We ran PET-OMat-S (machine-learned potential) on Ta₂TiHfGe₂ [I4mm, No. 107] and found that its formation energy is -0.51 eV atom⁻¹. When a CuLaO₃(010) slab [Pbcm, No. 57] (19.0 Å film) is calculated with HSE, the ionization potential (IP) is 5.64 eV. We ran GGA-PBEsol on B₃N₂P [I-4m2, No. 119] and found that its bulk elastic modulus is 274 GPa. When delta′-NbN [P63/mmc] is calculated with HSE, the density of states within about 0.4 eV of the Fermi energy is 0.222 states/eV per atom. We ran SevenNet-l3i5 (machine-learned potential) on the (100) surface of BaRu2O6 [Pbam] (12.0 Å film) and found that its surface energy is 0.73 J/m^2. We ran HSE on an AuLiS₂(110) slab [C2/m, No. 12] (12.6 Å film) and found that its E_vac − E_CBM is 4.32 eV. When Ga on the Ge site (GaGe) in CaGeTe₂ [Pm, No. 6] (1 in 8) is calculated with HSE, the calculated max. energy gap near E_F is 0.752 eV and the calculated energy gap between occupied and unoccupied states is 0.000 eV. We ran r²SCAN on a ZnNiY₂(110) slab [Fm-3m, No. 225] (7.3 Å film) and found that its workfunction is 3.35 eV. We ran PET-OMAD-S (machine-learned potential) on the (11-20) surface of Al2PAs [P-6m2] (10.9 Å film) and found that its surface energy is 0.83 J/m^2. When ordered Zr₀.₇₅Ti₀.₂₅Ni₂ [Immm, No. 71] is calculated with r²SCAN (remark: doubtful: the cell and its end members may not have kept one structure), the TiNi₂–ZrNi₂ mixing energy (I4/mmm endmembers as reference) is 10.77 meV atom⁻¹. We ran TM on substitutional S (SC) in rhombohedral graphite (carbon) (1 in 64) (remark: doubtful: it includes the strain energy of another functional's geometry) and found that its substitution energy E_sub is 3.85 eV. We ran HSE on an Au₂GdSi₂(100) slab [I4/mmm, No. 139] (8.5 Å film) and found that its calculated band gap is 0.00 eV. When a MnRbP(101) slab [P4/nmm, No. 129] (14.5 Å film) is calculated with r²SCAN, the surface energy is 0.42 J/m^2. We ran HSE on K2AgSb [Cmcm] and found that its formation energy is -0.47 eV atom⁻¹. When V₅TaC₄ [C2/m, No. 12] is calculated with HSE (remark: doubtful: it includes the strain energy of another functional's geometry), the formation energy is -0.58 eV atom⁻¹. We ran PBEsol+DMFT on TiBaN₂ [P4/nmm, No. 129] and found that its calculated band gap is 1.51 eV.